Computed values

Sn on Hf's site next to Ta on Hf's site in monoclinic HfO2 in P21/c (net spin 0 μB at charge -1 and 1 μB at charge -2, in a metastable form at charge -1) was studied in DD-r²SCAN (remark: such values missed their lab check), where its vertical luminescence energy for conduction-band electron capture, initial defect charge -1 equals 0.33 eV and its E_abs for electron photoemission to the conduction band from q = -2 (vertical) equals 2.17 eV.